Calculated properties

| Compound | Space group | Case | Method | Remark | Result |
|---|---|---|---|---|---|
| ZrNCl (β form, freestanding monolayer) with Re in place of one Zr atom | - | - | rev-vdW-DF2 | depends on the cell's size; such values missed their lab check | (1-/2-) level relative to the valence band maximum 3.07 eV; (1-/2-) level's depth below the conduction band minimum -1.16 eV; vacuum-aligned ε(-1/-2) -3.81 eV |
| cubic SrTiO3 | Pm-3m | Ni on the Ti site (Ni_Ti) | r²SCAN with HSE06 band edges | less sure for a partly filled d or f shell; the host's gap is unsure; this method missed its lab check | (0/2-) level relative to the valence band maximum 1.40 eV; (0/2-) level's depth below the conduction band minimum 1.93 eV |
| interstitial Ir in a-SiN:H with 20 at.% H | - | cell average, taking the minimum-energy configuration from each cell | PBEsol on r²SCAN geometries | not checked against measurements; the glass is a bond-switching model; inside a band | (3+/1+) level relative to the valence band maximum -0.12 eV |
| Sn vacancy (V_Sn) in a free-standing puckered SnSe monolayer | - | - | dielectric-dependent range-separated hybrid r²SCAN | depends on the cell's size; one charge is never the lowest in HSE06 (negative U); such values missed their lab check | (1+/0) level relative to the valence band maximum -0.02 eV; (1+/0) level's depth below the conduction band minimum 2.21 eV; vacuum-aligned ε(+1/0) -5.10 eV; (0/1-) level relative to the valence band maximum 0.94 eV; (0/1-) level's depth below the conduction band minimum 1.25 eV; vacuum-aligned ε(0/-1) -4.14 eV |
| Pd on Mo's site in free-standing monolayer 2H-MoSe2 | - | - | r²SCAN+rVV10 + spin-orbit coupling | such values missed their lab check | (1-/2-) level relative to the valence band maximum 1.93 eV; (1-/2-) level's depth below the conduction band minimum -0.46 eV; vacuum-aligned ε(-1/-2) -3.55 eV |
| Zn_In defect in a free-standing InSe monolayer | - | - | HSE06 | such values missed their lab check | (1+/0) level relative to the valence band maximum 0.75 eV; (1+/0) level's depth below the conduction band minimum 1.51 eV; vacuum-aligned ε(+1/0) -5.68 eV; (0/1-) level relative to the valence band maximum 1.06 eV; (0/1-) level's depth below the conduction band minimum 1.21 eV; vacuum-aligned ε(0/-1) -5.37 eV |
| cubic Y2O3 | Ia-3 | Au on the Y site (Au_Y), 24d site, 6-fold O coordination, mean distance 2.28 Å | HSE06 | spin-orbit coupling matters here, and is left out; less sure for a partly filled d or f shell; a charge may not be stable; the host's gap may be too narrow | (1+/0) level relative to the valence band maximum 1.04 eV; (1+/0) level's depth below the conduction band minimum 4.61 eV |
| ordered In0.125Al0.875N | Cm | W on the Al site (W_Al), atomically ordered alloy, substitution at the 4b Wyckoff site, 4 neighbouring N atoms, average site–N distance 1.90 Å | HSE06 | spin-orbit coupling matters here, and is left out; less sure for a partly filled d or f shell; the host's gap may be too narrow | (3+/2+) level relative to the valence band maximum 1.57 eV; (3+/2+) level's depth below the conduction band minimum 2.98 eV; (2+/1+) level relative to the valence band maximum 2.21 eV; (2+/1+) level's depth below the conduction band minimum 2.34 eV; (1+/0) level relative to the valence band maximum 3.64 eV; (1+/0) level's depth below the conduction band minimum 0.91 eV |
| 4H-SiC | P63mc | Ca on Si's site, in its lowest form at each charge | HSE06 | not checked against measurements | (1-/2-) level relative to the valence band maximum 1.58 eV; pressure dependence of the (-1/-2) level above EV, d(ET − EV)/dP 6 meV/GPa; ∂(E_CBM − ε(-1/-2))/∂P -4 meV/GPa |
| BN | F-43m | interstitial Ni | r²SCAN with HSE06 band edges | a lower state may be missing; less sure for a partly filled d or f shell; the host's gap may be too narrow | (1+/0) level relative to the valence band maximum 2.02 eV; (1+/0) level's depth below the conduction band minimum 3.77 eV |
| Mn on W's site beside a vacancy of S in free-standing monolayer 2H-WS2 | - | - | dielectric-dependent range-separated hybrid r²SCAN | such values missed their lab check | (1+/0) level relative to the valence band maximum 0.49 eV; (1+/0) level's depth below the conduction band minimum 2.44 eV; vacuum-aligned ε(+1/0) -5.95 eV; (0/1-) level relative to the valence band maximum 1.84 eV; (0/1-) level's depth below the conduction band minimum 1.09 eV; vacuum-aligned ε(0/-1) -4.59 eV |
| Mo_Hf point defect in suspended monolayer 1T-HfS2 | - | - | rev-vdW-DF2 | such values missed their lab check | (2+/1+) level relative to the valence band maximum -0.26 eV; (2+/1+) level's depth below the conduction band minimum 1.48 eV; vacuum-aligned ε(+2/+1) -6.77 eV; (1+/0) level relative to the valence band maximum 0.17 eV; (1+/0) level's depth below the conduction band minimum 1.05 eV; vacuum-aligned ε(+1/0) -6.35 eV |